First-principles data

Calculations on monoclinic YAgPb2S4 (P2/m, No. 10) with DFT-PBEsol (remark: without LO-TO splitting) yield a highest zone-center phonon of 282 cm-1. With GAM, we obtain for RbKLi2Se2 (P4mm) (remark: without LO-TO splitting) a highest zone-center phonon of 330 cm-1.